First-principles data

With PBEsol + Landauer transport, we obtain for Co at the Σ9 (114)[1-10] symmetric tilt grain boundary in fcc Ir (taking the place of iridium atoms, 3.19 solute atoms per square nanometre) (remark: the same calculation in r2SCAN missed its lab check on pure metals' clean boundaries; a lower structure may exist; the functionals differ widely on the added resistance; what a magnetic solute adds depends strongly on the functional; may not be converged) a spin-resolved specific resistance (spin up) of 1.12 fΩ m² and a specific resistance for spin-down electrons of 1.13 fΩ m². With r2SCAN + Landauer transport, we obtain for the manganese-containing Σ = 5 (001) twist boundary in face-centred cubic Cu (taking the place of copper atoms, 3.13 solute atoms per square nanometre) (remark: this method missed its lab check on pure metals' clean boundaries; what a magnetic solute adds depends strongly on the functional; may not be converged) a spin-resolved specific resistance (spin up) of 0.321 fΩ m² and a specific resistance for spin-down electrons of 0.620 fΩ m².